formula	space group	case	functional	result
rhombohedral Rb₂LiLuCl₆	R-3m	lattice parameters set to Cs₂LiLuCl₆ values	DFT-LDA	reciprocal of the direction-averaged inverse hole effective mass 1.494 m_e
rock-salt niobium(IV) carbide	-	-	RPBE	electronic density of states near the Fermi level (within about 0.2 eV) 0.377 states/eV per atom; avg. Fermi velocity v_F 7.938 10⁵ m/s